Simulation summary

When C14H12O4 (P-1) is calculated with r2SCAN+rVV10, the E_hull is 194 meV atom⁻¹, the crystal binding energy relative to isolated atoms is 5.19 eV atom⁻¹ and the calculated density is 1.50 g/cm^3.
When CaNi2Al3 (Cmcm) is calculated with DFT (r2SCAN), the volume per atom is 16.5 Å³/atom.
We ran r2SCAN+rVV10 on La8Ge3SbTe4 (R-3m) and found that its ρλ product along the least favorable axis is 53.5 ×10⁻¹⁶ Ω m².
When SmHP4O12 (P-1) is calculated with DFT (r2SCAN), the ⟨q_Bader⟩(Sm) is 2.40 e, the ⟨q_Bader⟩(H) is 0.68 e, the ⟨q_Bader⟩(P) is 3.89 e and the ⟨q_Bader⟩(O) is -1.55 e.
We ran DFT (r2SCAN) on Hf2CoCu (P4/mmm) and found that its magnetic moment on the hafnium atom is -0.22 Bohr magnetons, its magnetic moment on the cobalt atom is 1.49 Bohr magnetons and its magnetic moment on the copper atom is -0.08 Bohr magnetons.
We ran DFT (r2SCAN) on Au6In2Sb (P-3m1) and found that its 5d-projected electron count per Au site in the occupied bands is 9.7, its occupied Au 5d band centre relative to EF is -4.60 eV, its 5s-projected electron count per In site in the occupied bands is 1.4, its occupied In 5s band centre relative to EF is -5.67 eV, its 5p-projected electron count per In site in the occupied bands is 2.1 and its occupied In 5p band centre relative to EF is -3.82 eV.
We ran DFT (r2SCAN) on RuRh4Pd (P4/mmm) and found that its unscreened Drude plasma energy is 7.54 eV, its minimum unscreened plasma energy over polarizations is 6.52 eV, its lowest-energy plasmon is 8.99 eV, its negative of the ratio of the real to the imaginary part of the permittivity at 633 nm is 1.1, its solar absorptance at zero transmittance is 17 % and its daylight transmittance of a 10 nm film is 11 %.
We ran DFT (r2SCAN) on Sc2AuAl (P4/mmm) and found that its interband ε2 at 3 eV is 9.3 and its interband ε2 at 5 eV is 8.2.
We ran r2SCAN+U on Ra2CuMn(P2O7)2 (P1) and found that its electron effective mass for density of states calculations is 15 m0, its conduction-band effective DOS at 300 K is 1.5e+21 cm⁻³, its energy separation to the next conduction band of the same spin is 3.35 eV, its hole DOS effective mass is 19 m0, its VB effective density of states at 300 K is 2.1e+21 cm⁻³ and its energy offset ΔE to the next same-spin valence band is 0.90 eV.
When Ca4Zn3Ga5 (Pm) is calculated with DFT (r2SCAN), the Ca 3d projected DOS at the Fermi level (states/eV per Ca atom) is 0.33, the Zn 3d projected DOS at the Fermi level (states/eV per Zn atom) is 0.012, the Ga 4s projected DOS at the Fermi level (states/eV per Ga atom) is 0.025 and the Ga 4p projected DOS at the Fermi level (states/eV per Ga atom) is 0.42.
When HfTi3Al3 (P63/m) is calculated with DFT (r2SCAN), the interband ε2 at 0.5 eV is 58, the interband ε2 at 0.75 eV is 49, the interband ε2 at 1 eV is 36, the interband ε2 at 1.25 eV is 34, the interband ε2 at 1.5 eV is 29 and the interband ε2 at 2 eV is 23.
When C20H25NO4 (P1) is calculated with r2SCAN+rVV10, the ⟨q_Bader⟩(C) is 0.25 e, the ⟨q_Bader⟩(H) is 0.04 e, the ⟨q_Bader⟩(O) is -1.19 e and the ⟨q_Bader⟩(N) is -1.20 e.
When SrMn2Al9 (P6/mmm) is calculated with DFT (r2SCAN) (remark: metallic, and in good metals electrons carry most of the heat), the Pugh's ratio B/G is 1.43, the longitudinal sound velocity vL is 6.51 km s⁻¹, the shear-wave speed cs is 3.92 km s⁻¹, the average sound velocity is 4.33 km s⁻¹, the θD is 489 K and the minimum phonon thermal conductivity is 1.1 W/(m K).
When Y6Bi3SbTe2 (C2/m) is calculated with r2SCAN+rVV10, the interband ε2 at 0.5 eV is 2.1, the interband ε2 at 0.75 eV is 0.56, the interband ε2 at 1 eV is 1.1, the interband ε2 at 1.25 eV is 3.9, the interband ε2 at 1.5 eV is 4.8 and the interband ε2 at 2 eV is 7.7.
When K2Hg2(SO3)Cl4 (P21/m) is calculated with DFT (r2SCAN), the elastic stiffness constant C11 is 35.6 GPa, the elastic stiffness constant C12 is 12.4 GPa, the elastic stiffness constant C13 is 15.9 GPa, the elastic stiffness constant C22 is 38.4 GPa, the elastic stiffness constant C23 is 15.3 GPa and the elastic stiffness constant C33 is 39.4 GPa.
When C17H14Cl2O4 (P-1) is calculated with r2SCAN+rVV10, the first-neighbor distance r(C–H) is 1.08 Å, the first-neighbor distance r(C–O) is 1.19 Å, the nearest-neighbour spacing d(C–C) is 1.38 Å and the first-neighbor distance r(C–Cl) is 1.75 Å.